DFT results

We ran DFT-PBEsol on Cl atom adsorption on the (111) surface of Rh (metallic rhodium) in Fm-3m, no. 225 (unreconstructed stepped (332), B-step geometry (close-packed, triangular microfacet), terraces of 12.3 Å, Cl adsorbed at the step at one per 8.0 Å, bonded Rh: 1 at the step edge, 1 on the terrace) (remark: not checked against measurements; on a coarse k-mesh; may be a saddle) and found that its site energy referenced to the most favourable position at the step is 0.30 eV.

We ran DFT-PBEsol on O atom adsorption on the (110) surface of NiAl (nickel monoaluminide) in Pm-3m, no. 221 (unreconstructed, with the step along [1-11], on the vicinal (5 4 -1) surface with terraces 10.5 Å wide, one O per 9.9 Å of step, with O at the step, bonded to 1 Al of the terrace, 1 Al of the step's foot and 1 Ni of the terrace) (remark: not checked against measurements; on a coarse k-mesh; may be a saddle) and found that its site energy referenced to the most favourable position at the step is 0.52 eV.